First-principles data

1. Ga1 In1 O6 Sc2 (P-3m1): QSGW theoretical E_g^dir 4.950 eV
2. B3 Ga1 N3 P1 (R3m): LAK theoretical E_g^dir 1.817 eV
3. La6 Mo1 O12 (R-3), at 2 gigapascals: HSE theoretical E_g^dir 3.742 eV
4. Ag2 Se2 Sr1 (P-3m1): DFT-LDA theoretical E_g^dir 0.268 eV
5. Ba4 Ca1 Se5 (R-3m), with the lattice vectors of Ba4CaTe5: TASK theoretical E_g^dir 4.074 eV
6. In1 O8 Sc1 W2 (P-3m1): DFT-LDA theoretical E_g^dir 3.356 eV
7. Ag2 Cd1 Ge1 Se1 Te3 (Cm): SG4 (remark: doubtful: the gap is so narrow that the bands may be crossed or inverted) theoretical E_g^dir 0.147 eV
8. Sn5S3Te2 (C2/m): AK13 theoretical E_g^dir 0.649 eV
9. Bi1 La1 O4 (C2/c): DD-r²SCANH theoretical E_g^dir 3.013 eV
10. Al5 As3 Se3 (Pmm2): HSEsol theoretical E_g^dir 2.039 eV
11. Ca4NAsTe (Cmcm): r²SCAN+rVV10 theoretical E_g^dir 1.330 eV
12. SrPb5S6 (C2/m): r²SCAN0 theoretical E_g^dir 2.354 eV
13. Ga1 Pt2 Sb1 Zr2 (I-42d), at 1 gigapascals: HSE theoretical E_g^dir 1.442 eV
14. Br1 Cl5 Cs1 Ga1 Ge1 (P1): HSE12s theoretical E_g^dir 4.127 eV
15. Mo2 S1 Se2 Te1 (Pm), (001) in-plane biaxial strain of +1%: MVS theoretical E_g^dir 1.398 eV
16. Ge7 S5 Se1 Te1 (R3m): HSE theoretical E_g^dir 0.486 eV